We ran SevenNet-l3i5 (machine-learned potential) on Mn6AuGaC2 (space group P4/mmm) and found that its lowest optical phonon frequency at Γ (imaginary shown as negative) is -35.24 1/cm.

We ran MACE-MPA-0 (machine-learned potential) on CaGeCO (space group P3m1) and found that its lowest optical phonon frequency at Γ (imaginary shown as negative) is -53.18 1/cm.

When MgCdTe2 (space group P-4m2) is calculated with DFT-PBEsol (remark: doubtful: the differences between the cells may be largely numerical noise or rounding), the lowest optical phonon frequency at Γ (imaginary shown as negative) is 39.28 1/cm.

When TaTi2Co8Ni (space group Pmm2) is calculated with MACE-MPA-0 (machine-learned potential), the lowest optical phonon frequency at Γ (imaginary shown as negative) is 100.0 1/cm.

When Ga2AlSb3 (space group Imm2) is calculated with DFT-PBE, the lowest optical phonon frequency at Γ (imaginary shown as negative) is 50.65 1/cm.

When rutile-type IrO2 (+2% uniaxial strain along [001]) is calculated with DFT-r2SCAN, the lowest optical phonon frequency at Γ (imaginary shown as negative) is 177.6 1/cm.

We ran GFN1-xTB (tight binding) on Nb2Mo2Se7Te (space group Pm) (remark: doubtful: it relaxed to a cell whose proportions differ from the given one's by over 8%) and found that its lowest optical phonon frequency at Γ (imaginary shown as negative) is 27.91 1/cm.

When ordered Zr0.25Ti1.75N (space group Amm2) is calculated with PET-MAD-S 1.6 (machine-learned potential), the lowest optical phonon frequency at Γ (imaginary shown as negative) is 100.0 1/cm.